CCSD(T)//ωB97X-D3(BJ) predicts that dissociative electron capture by gaseous GaBr2I to give GaBrI + Br⁻ (remark: not checked against measurements) has a 0 K thermochemical limit for the reaction of 0.21 eV.
CCSD(T)//ωB97X-D3(BJ) predicts that dissociative electron capture by gaseous SiHCl2Br to give SiCl2Br + H⁻ (remark: not checked against measurements) has a 0 K thermochemical limit for the reaction of 3.16 eV.
CCSD(T)//ωB97X-D3(BJ) predicts that the process e⁻ + Si(SiCl3) → Si⁻ + SiCl3 (DEA, gas phase) (remark: not checked against measurements) has a 0 K thermochemical limit for the reaction of 1.28 eV.
B2GP-PLYP-D3(BJ)//ωB97X-D3(BJ) predicts that the gas-phase dissociative ionization e⁻ + Fe(CO)3(CNMe) → Fe(CO)3⁺ + CNMe + 2 e⁻ (CNMe: methyl isocyanide) (remark: not checked against measurements; a ground state's spin is unsure; spin-contaminated) has a 0 K thermochemical limit for the reaction of 8.76 eV.
r2SCAN-D4//ωB97X-D3(BJ) predicts that the gas-phase EI fragmentation pathway IrO2Cl + e⁻ → IrOCl + O⁺ + 2e⁻ (remark: not checked against measurements) has a 0 K thermochemical limit for the reaction of 18.92 eV.
B2GP-PLYP-D3(BJ)//ωB97X-D3(BJ) predicts that the gas-phase DEA channel Zr(NH2)2 + e⁻ → Zr(NH2) + NH2⁻ (remark: not checked against measurements; a ground state's spin is unsure; spin-contaminated) has a 0 K thermochemical limit for the reaction of 3.62 eV.
B2GP-PLYP-D3(BJ)//ωB97X-D3(BJ) predicts that the gas-phase dissociative ionization e⁻ + MgH(NMe2) → MgH⁺ + NMe2 + 2 e⁻ (remark: not checked against measurements) has a 0 K thermochemical limit for the reaction of 9.90 eV.
ωB97M-V//ωB97X-D3(BJ) predicts that the gas-phase ion-pair formation e⁻ + ZrCpF3 → ZrF3⁺ + Cp⁻ + e⁻ (remark: not checked against measurements) has a 0 K thermochemical limit for the reaction of 10.30 eV.
B2GP-PLYP-D3(BJ)//ωB97X-D3(BJ) gives the gas-phase ion-pair formation e⁻ + SnMe2(OH) → SnMe2⁺ + OH⁻ + e⁻ (remark: not checked against measurements) a 0 K thermochemical limit for the reaction of 8.71 eV.
r2SCAN-D4//ωB97X-D3(BJ) predicts that the gas-phase DEA channel RuH2(PF3)2 + e⁻ → RuH2(PF3) + PF3⁻ (remark: not checked against measurements) has a 0 K thermochemical limit for the reaction of 1.93 eV.
CCSD(T)//ωB97X-D3(BJ) gives dissociative ionization of gas-phase SiBrI by electron impact to give SiI⁺ + Br + 2e⁻ (remark: not checked against measurements) a 0 K thermochemical limit for the reaction of 10.71 eV.
PBE0-D3(BJ)//ωB97X-D3(BJ) predicts that the gas-phase dissociative electron attachment e⁻ + GaMe(OMe)2 → Ga(OMe)2⁻ + CH3 (remark: not checked against measurements) has a 0 K thermochemical limit for the reaction of 1.02 eV.
B2GP-PLYP-D3(BJ)//ωB97X-D3(BJ) gives dissociative electron capture by gaseous SF2Cl to give SF2 + Cl⁻ (remark: not checked against measurements) a 0 K thermochemical limit for the reaction of -2.46 eV.
B2GP-PLYP-D3(BJ)//ωB97X-D3(BJ) predicts that the gas-phase dissociative ionization e⁻ + TiFCl3 → TiFCl2 + Cl⁺ + 2 e⁻ (remark: not checked against measurements) has a 0 K thermochemical limit for the reaction of 16.87 eV.
CCSD(T)//ωB97X-D3(BJ) gives the gas-phase dissociative ionization e⁻ + AlMe(NH2) → Al(NH2) + CH3⁺ + 2 e⁻ (remark: not checked against measurements) a 0 K thermochemical limit for the reaction of 11.43 eV.
CCSD(T)//ωB97X-D3(BJ) predicts that gas-phase dissociative attachment (e + WCl2(OH) → OH + WCl2⁻) (remark: not checked against measurements; a ground state's spin is unsure) has a 0 K thermochemical limit for the reaction of 2.75 eV.
r2SCAN-D4//ωB97X-D3(BJ) predicts that the gas-phase ion-pair formation e⁻ + MoCl5(SMe2) → MoCl4(SMe2)⁺ + Cl⁻ + e⁻ (remark: not checked against measurements) has a 0 K thermochemical limit for the reaction of 6.35 eV.
CCSD(T)//ωB97X-D3(BJ) gives the appearance of B⁺ from gas-phase BO under electron impact (co-products: O + 2 e⁻) (remark: not checked against measurements) a 0 K thermochemical limit for the reaction of 16.43 eV.
ωB97M-V//ωB97X-D3(BJ) predicts that the gas-phase dissociative ionization e⁻ + IrCl2Br → IrCl2 + Br⁺ + 2 e⁻ (remark: not checked against measurements) has a 0 K thermochemical limit for the reaction of 13.52 eV.
B2GP-PLYP-D3(BJ)//ωB97X-D3(BJ) gives the gas-phase dissociative electron attachment e⁻ + Te(SiMe3)F → Te(SiMe3) + F⁻ (remark: not checked against measurements) a 0 K thermochemical limit for the reaction of 0.01 eV.
PBE0-D3(BJ)//ωB97X-D3(BJ) gives the gas-phase ion-pair formation e⁻ + SiCl2(NEtMe) → SiCl2⁻ + NEtMe⁺ (rearranged) + e⁻ (remark: not checked against measurements) a 0 K thermochemical limit for the reaction of 6.28 eV.
B2GP-PLYP-D3(BJ)//ωB97X-D3(BJ) gives dissociative electron capture by gaseous PCl2(NCO) to give PCl(NCO) + Cl⁻ (remark: not checked against measurements) a 0 K thermochemical limit for the reaction of -0.31 eV.
PBE0-D3(BJ)//ωB97X-D3(BJ) gives the gas-phase dissociative electron attachment e⁻ + TiCl3(NCO) → TiCl3 + NCO⁻ (remark: not checked against measurements) a 0 K thermochemical limit for the reaction of 0.56 eV.
PBE0-D3(BJ)//ωB97X-D3(BJ) gives the gas-phase dissociative ionization e⁻ + Ru(chd)(CO)3 → Ru(CO)3 + chd⁺ + 2 e⁻ (chd: 1,3-cyclohexadiene) (remark: not checked against measurements) a 0 K thermochemical limit for the reaction of 10.57 eV.
PBE0-D3(BJ)//ωB97X-D3(BJ) gives the gas-phase ion-pair formation e⁻ + Rh(MeCp)(C2H4) → Rh(MeCp)⁻ + C2H4⁺ + e⁻ (remark: not checked against measurements) a 0 K thermochemical limit for the reaction of 11.55 eV.
ωB97M-V//ωB97X-D3(BJ) gives the gas-phase dissociative ionization e⁻ + CClBr3 → CClBr2 + Br⁺ + 2 e⁻ a 0 K thermochemical limit for the reaction of 13.92 eV.
PBE0-D3(BJ)//ωB97X-D3(BJ) predicts that the gas-phase dissociative ionization e⁻ + SnH2Ph → SnH2 + Ph⁺ + 2 e⁻ (remark: not checked against measurements) has a 0 K thermochemical limit for the reaction of 10.42 eV.
ωB97M-V//ωB97X-D3(BJ) gives the gas-phase dissociative electron attachment e⁻ + SiHMe(OEt)2 → SiMe(OEt)2⁻ + H (remark: not checked against measurements) a 0 K thermochemical limit for the reaction of 2.83 eV.
B2GP-PLYP-D3(BJ)//ωB97X-D3(BJ) gives the gas-phase dissociative electron attachment e⁻ + Zr(NEt2) → Zr + NEt2⁻ (remark: not checked against measurements; a ground state's spin is unsure; an atom's spin-orbit lowering may be too small) a 0 K thermochemical limit for the reaction of 2.84 eV.
ωB97M-V//ωB97X-D3(BJ) gives the gas-phase EI fragmentation pathway SiHFBrI + e⁻ → SiFBrI + H⁺ + 2e⁻ (remark: not checked against measurements) a 0 K thermochemical limit for the reaction of 17.27 eV.
B2GP-PLYP-D3(BJ)//ωB97X-D3(BJ) gives the gas-phase ion-pair formation e⁻ + AlH3(NHMe2) → AlH3⁻ + HNMe2⁺ + e⁻ (remark: not checked against measurements) a 0 K thermochemical limit for the reaction of 9.26 eV.
B2GP-PLYP-D3(BJ)//ωB97X-D3(BJ) predicts that the gas-phase dissociative electron attachment e⁻ + Zr(NH2)(NMe2) → Zr(NMe2) + NH2⁻ (remark: not checked against measurements; a ground state's spin is unsure) has a 0 K thermochemical limit for the reaction of 3.60 eV.